First-principles data

According to HSE06, P<sub>Si</sub>-V<sub>C</sub> in 3C-SiC (minimum-energy configuration at every charge state) (remark: it may have changed its form; not checked against measurements) has a formation energy relative to the unstrained crystal at -2% biaxial strain in the (001) plane, most stable orientation, defect charge +1, Fermi energy at the valence band edge of -254 meV. At the LDA on r2SCAN+rVV10 geometries level, a substrate-free HfO<sub>2</sub> film 4 cation layers thick, cut parallel to the (110) plane of the tetragonal P42/nmc crystal (Miller indices refer to a 3.6 × 3.6 × 5.2 Å cell, 2 O per 26 Å² cell on each surface replaced by 2 F each) (remark: not checked against measurements; the film left that phase as it relaxed, and what it became depends on the search; the bare film was held to its symmetry) shows a reaction energy ΔE<sub>r</sub> of the pristine film with HF, releasing H<sub>2</sub>O, per O replaced by 2 F (negative if favourable) of -3.389 eV. According to ωB97M-V//ωB97X-D3(BJ), the gas-phase dissociation IrHCl2⁻ → IrHCl + Cl⁻ (remark: not checked against measurements) has a dissociation energy (T = 0 K) of 3.12 eV. According to LDA, rutile-structured TiO<sub>2</sub> with Ti-site Zr substitution (1 in 8 f.u.) (P1 phase, epitaxially strained in the (101) plane to match SnO<sub>2</sub>, axes of the ideal rutile parent cell) (remark: not checked against measurements; for one orientation of the dopants) has a unit-cell dimension a of 4.721 Å, a unit-cell dimension b of 4.725 Å, a unit cell parameter c of 2.940 Å, a V/Z of 32.73 Å³ and a maximum angular distortion of the unit cell from 90° of 3.3 deg. At the LAK on r2SCAN geometries level, a hydroxyl's H at an O vacancy holding two H (charge +2) in amorphous In-Ga-Zn oxide (In:Ga:Zn = 2:1:1) (remark: such values missed their lab check, which had only other elements; a learned potential made the glass; some sites include a lasting rearrangement of the glass) shows a site-averaged ²H NMR quadrupolar coupling magnitude C_Q (7 sites) of 0.232 MHz, a smallest absolute ²H quadrupole coupling constant C_Q among 7 sites of 0.174 MHz, a max. absolute ²H QCC (C_Q, 7 sites) of 0.291 MHz and a spread (1 s.d.) in the absolute value of the nuclear quadrupole coupling constant C_Q of ²H among 7 sites of 0.044 MHz. At the transition-state theory on r2SCAN+rVV10 level, the reaction C6H13S* + H2 → HexSH + H* at a full inhibitor layer of hexanethiol (bound by HexSH → C6H13S* + ½ H2; 5.7 per nm²) on bare Ru(0001) (1.57 nm² cell, gas at 10 Pa) (remark: this method missed its lab check on layers' densities and losses; a higher saddle may lie on the way; a lower path may exist; the loss may only thin the layer) shows a common logarithm of the net per-site reaction rate in s⁻¹ at 150 °C, competition from other reactions ignored of -16.8, a common logarithm of the net per-site reaction rate in s⁻¹ at 250 °C, competition from other reactions ignored of -11.8, a common logarithm of the net per-site reaction rate in s⁻¹ at 350 °C, competition from other reactions ignored of -8.5 and a common logarithm of the net per-site reaction rate in s⁻¹ at 450 °C, competition from other reactions ignored of -6.1. At the r2SCAN level, the nitrogen-oxygen complex with each atom occupying its own nickel vacancy in an off-centre position in cubic NiAl (space group Pm-3m, No. 221) (CsCl prototype, 108-site cell, N–O distance 2.65 Å vs 4.05 Å between their ideal sites, 2 host neighbors in common, N with 4 Al and 1 Ni neighbors, O with 4 Al and 1 Ni) shows a minimum O-Al distance of 1.92 Å and an O off-site displacement of 1.22 Å. At the LAK on r2SCAN geometries level, an O atom (bonded to 1 In and 2 Ga; 3.19 Å from the defect) at interstitial H (charge -1; as H on metal; nearest metals Ga at 1.5 Å, Zn at 2.7 Å, Ga at 2.8 Å, Ga at 3.0 Å and In at 3.0 Å) in low-density amorphous structure of InGaZnO<sub>4</sub> at 5.24 grams per cubic centimetre (remark: such values missed their lab check; a learned potential made the glass; usually not the lowest form at this charge) shows a ¹⁷O QCC (C_Q) of 3.53 MHz.